First-principles data

When a Zn atom (bonded to 5 O; to 4 O without the defect; 3.00 Å from the defect) at an O vacancy holding one H (charge -1; as H on metal; the missing O was bonded to 3 In and 1 Zn; nearest metals Ga at 1.6 Å, In at 1.7 Å, In at 2.4 Å, Zn at 3.0 Å and In at 3.6 Å) in amorphous mixed oxide of indium, gallium and zinc in the atomic proportions 2:1:1 is calculated with LAK on r2SCAN geometries (remark: such values missed their lab check; a learned potential made the glass; metals trap two of the electrons, and in HSE06 such forms are almost never as stable as charge +1), the electric quadrupole interaction constant C_Q(⁶⁷Zn) is -10.2 MHz. When a surface O atom (bonded to 3 Hf; 3.2 Å below the adsorbate-free surface's top heavy atom) beside intact adsorbed SiMe2(NMe2)2 on F-terminated m-HfO2(-111) (18.3 F nm⁻²) (coverage 0.76 × 10¹⁴ cm⁻²) is calculated with HSE06 ΔSCF on r2SCAN+rVV10 geometries (remark: its lab check passed, but had no case like this; the surface is metastable, as it has a lower form; a bond of the surface opens), the oxygen 1s ionisation energy referred to the adsorbate-free surface's vacuum level after calibration against a single measured line is 537.58 eV and the O 1s CLS relative to the substrate component is -0.37 eV.